Within DFT (PBEsol), trigonal Hf4AgB6Bi [P3m1, No. 156] is found to have a shear modulus of 72 GPa and a Young's modulus of 188 GPa.
Within DFT (r2SCAN), monoclinic Li3ScHfO5 [Cm, No. 8] is found to have a shear modulus of 77 GPa and a Young's modulus of 187 GPa.
orthorhombic Zn2TaN3 [Cmc21, No. 36] was studied in DFT (r2SCAN), where its shear modulus equals 60 GPa and its Young's modulus equals 161 GPa.
monoclinic Na2B5C2N3 [C2/c, No. 15] was studied in DFT (r2SCAN), where its shear modulus equals 77 GPa and its Young's modulus equals 187 GPa.
Within DFT (r2SCAN), trigonal Ba3Lu2WO9 [P-3m1, No. 164] is found to have a shear modulus of 84 GPa and a Young's modulus of 209 GPa.
Within r²SCAN+U, Cs15KLi16Co7O28(CO4) [P1] is found to have a shear modulus of 20 GPa and a Young's modulus of 52 GPa.
triclinic BiZnHf2Ti3NbO16 [P-1, No. 2] was studied in r²SCAN+rVV10, where its shear modulus equals 70 GPa and its Young's modulus equals 182 GPa.
Within r²SCAN+rVV10, monoclinic MgCdSb4SiBr8 [Cm, No. 8] is found to have a shear modulus of 9 GPa and a Young's modulus of 22 GPa.